We ran r2SCAN on Zr3Ru2Rh in P4/mmm and found that its states at the Fermi level is 0.50 per eV per atom. We ran r2SCAN on CrTa3Se6 in P6322 and found that its volume is 20.2 Å³ per atom. When MnPtTe4 in C2/m is calculated with r2SCAN+rVV10, the shear modulus is 24.5 GPa, the Young's modulus is 62.6 GPa, the Poisson ratio is 0.28, the density is 8.18 g/cm³, the hydrostatic bulk modulus is 41.7 GPa and the universal anisotropy index is 2.1. When Ni₁₄AlP in P4/mmm is calculated with r2SCAN, the net moment is 0.49 μB per atom. We ran r2SCAN+U+rVV10 on Mg₂VBr₆ in C2/m and found that its hole density of states mass is 15 m_e, its effective density of valence states at 300 K is 1.5e+21 per cm³ and its distance to the next valence band of its spin is 0.00 eV. We ran r2SCAN on Rh5Pt4 in I4/mmm and found that its mean interband ε2 from 800 to 2500 nm is 70. When La₃Pt₄Ga₇ in C2/m is calculated with r2SCAN, the elastic constant (C11) is 142 GPa, the elastic constant (C12) is 74.3 GPa, the elastic constant (C13) is 70.1 GPa, the elastic constant (C22) is 163 GPa, the elastic constant (C23) is 94.8 GPa and the elastic constant (C33) is 142 GPa. We ran r2SCAN on AuRhF₆ in C2/m and found that its r2SCAN gap without the coupling is 0.18 eV. We ran r2SCAN on FeCo₂Ir in P4/mmm and found that its site moments (Fe) is 3.12 μB, its site moments (Co) is 2.07 μB and its site moments (Ir) is 0.74 μB. When K2CdUS4 in P2/m is calculated with r2SCAN+rVV10, the site moments (U) is 1.91 μB. We ran r2SCAN+rVV10 on FeTaTe4 in C2/m and found that its electrons per atom (filled shells, Fe 3d) is 6.9, its band centre from the Fermi level (filled shells, Fe 3d) is -2.52 eV, its electrons per atom (filled shells, Ta 5d) is 4.1, its band centre from the Fermi level (filled shells, Ta 5d) is -2.86 eV, its electrons per atom (filled shells, Te 5s) is 1.8 and its band centre from the Fermi level (filled shells, Te 5s) is -11.67 eV. We ran r2SCAN+rVV10 on C₁₀H₁₃ClO₂ in P2₁ and found that its electrons per atom (filled shells, Cl 3p) is 5.1 and its band centre from the valence band top (filled shells, Cl 3p) is -3.54 eV. We ran r2SCAN on In₁₆Sn₁₂Bi in Cm and found that its electrons per atom (filled shells, Sn 5p) is 2.4, its band centre from the Fermi level (filled shells, Sn 5p) is -2.96 eV, its electrons per atom (filled shells, Bi 6s) is 1.8, its band centre from the Fermi level (filled shells, Bi 6s) is -10.85 eV, its electrons per atom (filled shells, Bi 6p) is 3.2 and its band centre from the Fermi level (filled shells, Bi 6p) is -2.77 eV. When MgScS₂ in R3̄m is calculated with r2SCAN, the states at the Fermi level per eV per atom of its element (Sc 3d) is 1.37 and the states at the Fermi level per eV per atom of its element (S 3p) is 0.053. When Ca₂PtScO₆ in P2₁/c is calculated with r2SCAN, the resistivity times mean free path along worst axis is 55.6 ×10⁻¹⁶ Ω m² and the spin polarisation of current is -99 %. We ran r2SCAN on Na₃Mn₂ScSe₆ in C2/m and found that its mean Bader basin volume (Na) is 9.5 Å³, its mean Bader basin volume (Mn) is 11.5 Å³, its mean Bader basin volume (Sc) is 10.6 Å³ and its mean Bader basin volume (Se) is 33.6 Å³. We ran r2SCAN shifted to the HSE06 gap on Li₃SmTb₂S₆ in C2/m and found that its refractive index at 589 nm (perpendicular to the ab plane) is 2.38, its refractive index at 589 nm (along b) is 2.50 and its refractive index at 589 nm (along a) is 2.50. We ran r2SCAN+U on Cs₂UF₆ in Immm and found that its electron mass (along a) is 14 m_e. We ran r2SCAN + spin-orbit coupling on TaNbPt2Ga2 in Pm and found that its valence spin splitting is 0.00 meV, its valence spin splitting coefficient α is 0.11 eV Å, its conduction spin splitting is 0.00 meV and its conduction spin splitting coefficient α is 0.09 eV Å. We ran r2SCAN on IrSn₃Ge in C2/m and found that its energy of formation is -0.05 eV per atom. We ran r2SCAN on BaZn₂Al₃ in P6/mmm and found that its shear modulus is 39.6 GPa, its Young's modulus is 97.4 GPa, its Poisson ratio is 0.23, its density is 4.65 g/cm³, its hydrostatic bulk modulus is 59.6 GPa and its universal anisotropy index is 0.06. When Sn₂VF₆ in C2/m is calculated with r2SCAN+U+rVV10, the bulk over shear modulus is 2.02, the longitudinal sound speed is 3.31 km/s, the transverse sound speed is 1.81 km/s, the mean sound speed is 2.02 km/s, the Debye temperature is 246 K and the minimum lattice thermal conductivity is 0.65 W/(m K). We ran r2SCAN on YIrGa in Pnma and found that its states at the Fermi level is 0.54 per eV per atom. We ran r2SCAN on Zr₄InSbN₂ in P6̄m2 and found that its mean Bader charge (Zr) is 1.54 e, its mean Bader charge (In) is -1.00 e, its mean Bader charge (Sb) is -1.17 e and its mean Bader charge (N) is -1.99 e.